Simulation summary

According to r2SCAN, Au2MgGe (#11) has a quadrupole coupling size (Au) of 226 MHz and a highest NQR line (Au) of 115 MHz.
According to r2SCAN, Li2Hg(HF2)F4 (C2/m) has a quadrupole coupling size (Hg) of 126 MHz and a highest NQR line (Hg) of 62.9 MHz.
According to r2SCAN, AuPdZr2 (#26) has a quadrupole coupling size (Au) of 343 MHz and a highest NQR line (Au) of 172 MHz.
According to r2SCAN+rVV10, AuMnTe4 (#10) has a quadrupole coupling size (Au) of 319 MHz and a highest NQR line (Au) of 163 MHz.